First-principles data

compound; space group; theory; result
ZnAgY3; Cmcm; DFT-r2SCAN; resistivity times mean free path along worst axis 39.0 ×10⁻¹⁶ Ω m²
Al8La3Sr; P3m1; DFT-r2SCAN; "states at the Fermi level per eV per atom of its element (Sr 4d) 0.57; states at the Fermi level per eV per atom of its element (La 5d) 0.80; states at the Fermi level per eV per atom of its element (La 4f) 0.11; states at the Fermi level per eV per atom of its element (Al 3p) 0.34"
In4CuPd2; R-3m; DFT-r2SCAN; formation energy -0.3 eV per atom
BiLaO4; I41/a; DFT-r2SCAN; "hole mass (in the ab plane) 6.3 m_e; hole mass (along c) 2.7 m_e"